Q: What does PET-OMat-S (machine-learned potential) give for La2CoVO6 [P4/mmm] (remark: without LO-TO splitting)?
A: The top zone-centre optical mode is 660 cm^-1.

Task: estimate the MACE-MPA-0 (machine-learned potential) result for a two-dimensional structure of InBiPBr (remark: without LO-TO splitting).
Answer: top zone-centre optical mode 212 cm^-1

Q: What does PET-OMat-S (machine-learned potential) give for orthorhombic MgZnSeTe [Pmm2, orthorhombic] (remark: without LO-TO splitting)?
A: The top zone-centre optical mode is 272 cm^-1.

Q: What does PET-OMat-S (machine-learned potential) give for tetragonal indium bismuthide [P4/nmm, tetragonal] (uniaxial ε_[001] = +2.4%, ε⊥ = 0) (remark: without LO-TO splitting)?
A: The top zone-centre optical mode is 126 cm^-1.

Q: What does PET-OMat-S (machine-learned potential) give for tetragonal Fe9Ga2Ge [I4/mmm, tetragonal] (remark: without LO-TO splitting)?
A: The top zone-centre optical mode is 284 cm^-1.

Q: What does MACE-MPA-0 (machine-learned potential) give for TaAlCo6 [P-6m2] (remark: without LO-TO splitting)?
A: The top zone-centre optical mode is 325 cm^-1.

Q: What does PBEsol give for purple plague (Al2Au) [Fm-3m, cubic] (remark: without LO-TO splitting)?
A: The top zone-centre optical mode is 267 cm^-1.

Q: What does PET-OMAD-S+D3(BJ) (machine-learned potential) give for In3GaTe4 [P3m1] (remark: without LO-TO splitting)?
A: The top zone-centre optical mode is 245 cm^-1.

Task: estimate the MACE-MPA-0 (machine-learned potential) result for monoclinic Cd5HgS3Se3 [Cm, monoclinic] (remark: without LO-TO splitting).
Answer: top zone-centre optical mode 258 cm^-1

Task: estimate the SevenNet-l3i5 (machine-learned potential) result for trigonal Rb2ZnCuCl6 [P-3m1, trigonal] (remark: without LO-TO splitting).
Answer: top zone-centre optical mode 234 cm^-1

Q: What does PBE+D3(BJ) give for trigonal Mg2Br3I [P3m1, trigonal] (uniaxial strain ∥ [11-20]: +3%) (remark: without LO-TO splitting)?
A: The top zone-centre optical mode is 316 cm^-1.

Task: estimate the MACE-MPA-0+D3(BJ) (machine-learned potential) result for a two-dimensional structure of Hf3TiS8 (in-plane strain: -2%, biaxial) (remark: without LO-TO splitting).
Answer: top zone-centre optical mode 355 cm^-1